Computed values

formula, space group, theory, result
Sr2Cu2HfSe5, C2/m, r2SCAN meta-GGA, bulk-to-shear modulus ratio 1.95; longitudinal wave speed cL 3.76 km s⁻¹; speed of sound (transverse waves) 2.08 km s⁻¹; vm 2.31 km s⁻¹; characteristic Debye temperature Θ 241 K; minimal lattice thermal conductivity (k_min) 0.54 W/m-K
Co6OF11, "Amm2, No. 38", HSE06 hybrid DFT, highest Co on-site moment magnitude within atom-centered spheres 2.83 μB; highest O on-site moment magnitude within atom-centered spheres 0.39 μB